First-principles data

crystal; symmetry; system; method; remark; calculated band gap [eV]
Al₄BiAs₂Sb; R3m, rhombohedral; (112̄0) slab, 6.4 Å thick film; PBE; doubtful: the gap is so narrow that the bands may be crossed or inverted; 0.02
BiBr₃; C2/m, monoclinic; ultrathin sheet, layer count 1; HSE06@PBE; -; 3.78